## α-Ga2O3 (R-3c) with Zr on 6.25% of the Ga sites (2.6×10²¹ cm⁻³), periodic array of neutral dopants, at the undoped r2SCAN lattice, no spin-orbit coupling
TASK on r²SCAN geometries results
remark: not checked against measurements; the band is ill-defined, so it's taken as rigid; the Fermi level is uncertain; dopant states pin the Fermi level, so the carrier count is an estimate
height of the Fermi level above the conduction band bottom: 1.563 eV

## theta-Al2O3, nearest-neighbor Hf_{Al}–F_{O} pair, ground-state structure at each charge state q
r2SCAN meta-GGA results
remark: not checked against measurements
algebraically smallest eigenvalue of Pij, the elastic dipole tensor, in the 0 charge state (positive if the crystal expands): 10.8 eV
intermediate eigenvalue of the elastic dipole tensor in charge state 0 (positive for lattice expansion): 14.7 eV
maximum eigenvalue of the elastic dipole tensor Pij for q = 0 (positive = expansive): 23.7 eV